Simulation summary

Crystal, Symmetry, Theory, Heat of formation [eV/atom], experiment
In2TeSe2, I41md, r²SCAN, -0.62, -
YMo6Se8, R-3, r²SCAN, -0.84, -
CsGaP, Immm, HSEsol, -0.41, -
YRhZn2, Cmcm, r²SCAN, -0.59, -
Ca3Al2O6, R3, r2SCAN+rVV10, -3.27, Ca3Al2O6 (Pa-3): formation enthalpy -861 kcal/mol (298 K)
Ti15OsSi16, Cm, r²SCAN, -0.73, -
Zr2Nb2C3, R-3m, r²SCAN, -0.82, -
SrNb15N20, Cm, r²SCAN, -1.14, -